Computed values

1. RuCoCu (P-3m1, #164): PBEsol transverse acoustic velocity vT in polycrystalline form 3.150 km/s, θD^el 459.4 K
2. Rh2As2TeSe (P21, #4): PET-OMAD-S (machine-learned potential) transverse acoustic velocity vT in polycrystalline form 2.877 km/s, θD^el 360.7 K
3. FeCo5B2 (P21): PET-OMat-S (machine-learned potential) transverse acoustic velocity vT in polycrystalline form 3.353 km/s, θD^el 528.7 K
4. HfNb2Ir9 (P-3m1, #164): SevenNet-0 (machine-learned potential) transverse acoustic velocity vT in polycrystalline form 1.787 km/s, θD^el 242.8 K
5. BaSr5Sn2Te8 (Amm2, #38): PET-OMAD-S (machine-learned potential) transverse acoustic velocity vT in polycrystalline form 1.885 km/s, θD^el 189.1 K
6. Zr2Ti2PdAu (I-4m2, #119): PET-OMat-S (machine-learned potential) transverse acoustic velocity vT in polycrystalline form 1.972 km/s, θD^el 248.7 K
7. LaCe3Ni4Bi4 (P-43m, #215): PET-OMat-S (machine-learned potential) transverse acoustic velocity vT in polycrystalline form 1.970 km/s, θD^el 225.7 K
8. Mn2Co5RhAl8 (I4/mmm, #139): MACE-MPA-0 (machine-learned potential) transverse acoustic velocity vT in polycrystalline form 3.870 km/s, θD^el 554.8 K
9. HfZr3Ni2Ge2Si2 (Cm): SevenNet-l3i5 (machine-learned potential) transverse acoustic velocity vT in polycrystalline form 2.910 km/s, θD^el 380.9 K
10. Rb2Na2Mg3CdBi4 (Fmm2, #42): PET-MAD-S 1.6 (machine-learned potential) transverse acoustic velocity vT in polycrystalline form 1.481 km/s, θD^el 151.6 K
11. HfTiZr2O2 (Pm, #6): r2SCAN transverse acoustic velocity vT in polycrystalline form 3.574 km/s, θD^el 480.1 K
12. Nb3WPt2Al6 (R3m, #160): MACE-MPA-0 (machine-learned potential) transverse acoustic velocity vT in polycrystalline form 2.950 km/s, θD^el 394.8 K
13. CrPd2Au (P4/mmm, #123): PBEsol transverse acoustic velocity vT in polycrystalline form 2.438 km/s, θD^el 330.7 K
14. PtCu2Ni4 (P-1, #2): EAM (force field) transverse acoustic velocity vT in polycrystalline form 2.528 km/s, θD^el 375.5 K
15. Ta3NbMn2In2 (I4/mmm, #139): MACE-MPA-0 (machine-learned potential) transverse acoustic velocity vT in polycrystalline form 1.729 km/s, θD^el 225.8 K
16. NbV3Mo2Si2 (Pmm2, #25): r2SCAN transverse acoustic velocity vT in polycrystalline form 4.092 km/s, θD^el 561.9 K